Calculated properties

| Formula | System | Functional | Remark | Result |
|---|---|---|---|---|
| clean AlN(0001) with a 2×2 Al-adatom reconstruction | reaction GaCH3(g) → GaCH3* (adsorption of a growth species), 1.00 nm² surface cell | RPBE//r²SCAN+rVV10 | not checked against measurements; includes a rearrangement of the surface | ΔE$_{ads}$ (negative when energetically favorable) -2.08 eV |
| one excess Sb atom in organosilicate low-k dielectric (SiCOH) with 1/4 of bridges as CH$_2$ | midgap Fermi level | DD-PBE0 on r²SCAN geometries | not checked against measurements; the glass is a bond-switching model | most stable charge state 0.00 e |
| adsorbate-free Mo(110) | Br atom (bonded to Hf, and to 3 Mo of the surface; one of 2 alike) of intact adsorbed HfBr4, adsorbed at a surface density of 0.89 × 10¹⁴ per cm² | PBEsol ΔSCF on r²SCAN+rVV10 geometries | not checked against measurements; partly dissociated, with a bond stretched by over 18% | Br 3d5/2 binding energy shift relative to Br bonded to Hf in gas-phase HfBr$_4$ (work function of the adsorbate-free surface added) -1.47 eV |
| reaction Sc(N(CH3)2)* + H* → Sc* + HN(CH3)2* on Al/Sc-terminated Al3Sc(111) | - | r²SCAN+rVV10//rev-vdW-DF2 | this method puts whole depositions too far uphill | reaction energy relative to isolated adsorbed species, without coadsorbate interactions 1.10 eV |
| monoclinic HfO$_2$(001) slab supported on non-crystalline SiO$_2$ | Si atom (bonded to 4 O at 1.59 to 1.66 Å; 1.5 Å from the defect's centre; 1.0 Å into the amorphous SiO2 from the interface) at an O vacancy (charge +2; 0.2 Å into the monoclinic HfO2 from the interface) in a stack | PBEsol ΔSCF on HSE06 geometries | atoms' shifts narrowly missed their lab check; one small model of the interface; includes a wider rearrangement of the stack; atoms move off their sites; the defect has rebonded away from its first site; not converged with the cell's size; the frozen core made Si's shifts 12% too large in test molecules | change in the same atom's Si 2p binding energy on introducing the defect 0.48 eV; Si 2p core-level shift in the initial-state approximation, with respect to the same atom in the absence of the defect 0.44 eV; final-state (screening) contribution to the Si 2p binding energy shift relative to the same atom in the defect-free structure 0.04 eV |
| substitutional F at the O site in low-density amorphous InGaZnO$_4$ (ρ = 4.75 g/cm³) | - | HSE06 | a learned potential made the glass; not checked against measurements; some of its traps are shallow in r2SCAN, and may ionise in a larger cell | SD of the (+1/-1) CTL over sites 0.26 eV |
| free pair of neutral argon and tantalum atoms | lowest state found, head-on (180° c.m. scattering), c.m. energies | scalar-relativistic r²SCAN | not checked against measurements | internuclear separation at closest approach for E = 300 eV 0.833 angstrom; internuclear separation at closest approach for E = 1000 eV 0.595 angstrom; internuclear separation at closest approach for E = 3000 eV 0.4221 angstrom |
| TiN(111)/orthorhombic Hf$_{0.5}$Zr$_{0.5}$O$_2$/TiN(111) stack | Hf atom (bonded to 5 O at 1.99 to 2.63 Å and 2 Ti at 2.94 to 3.65 Å; 2.8 Å into the orthorhombic Hf0.5Zr0.5O2 from the electrode's outer plane that the polarization points away from) in a stack | PBEsol ΔSCF on r²SCAN geometries | atoms' shifts narrowly missed their lab check; one small model of the interface; the stack's own moments are left out; a final state screened by an electron from the metal, up to 1 eV under the poorly screened one; the oxide's binding energies are probably too high | Hf 4f binding energy relative to gas-phase HfF$_4$ (solid referenced to the Fermi level, gas to the vacuum level) -8.78 eV |
| Ruddlesden-Popper Ca3Ti2O7 | stress-free, space group Cmc21, the ideal Ruddlesden-Popper cell's axes a ≤ b, single domain at 0 K and fixed strain | LDA | the same calculation in r2SCAN+rVV10 missed its lab check; the cell is polar, so this may be a frozen ferroelectric's response | smallest eigenvalue of the static dielectric tensor 24.6; intermediate principal static dielectric constant 72.0; static relative permittivity ε$_r$ (maximum principal value) 79.1 |
| α-quartz silicon(IV) oxide | N$_\text{i}$, charge -2, spin 1/2, about C1 symmetry, nucleus: N with 2 Si at 1.73 to 1.76 Å, part of the defect and with the most spin | r²SCAN on HSE06 geometries | this charge is never the stable one; in a test radical the isotropic part was over 25% off the all-electron value | isotropic part of the nitrogen-14 hyperfine tensor 39.9 MHz; ¹⁴N anisotropic hyperfine constant b (A∥ = a + 2b) 34.8 MHz |
| zinc blende GaN with Sr on 8.33% of the cation sites and Ti on 8.33% of the cation sites | stress-free, one quasi-random Ga40Sr4Ti4N48 cell | HSE06 on r²SCAN+rVV10 geometries | this method missed its lab check | calculated bandgap energy (counting any defect levels) 2.53 eV |
| bare CoSi2(111), ending in a Si-Co-Si trilayer | Ti atom (in Cl3Ti; bonded to 3 Cl, and to 4 Si and 3 Co of the surface) of reacted TiCl4 (split into Cl3Ti (on Co and Si) and Cl (on Co and Si)), coverage 0.91 per nm² | PBEsol ΔSCF on r²SCAN+rVV10 geometries | not checked against measurements; other products may be lower; less sure for a transition metal in a compound | Ti 2p3/2 binding energy shift relative to Ti bonded to 4 Cl in gas-phase TiCl$_4$, with the work function of the adsorbate-free surface added -4.61 eV |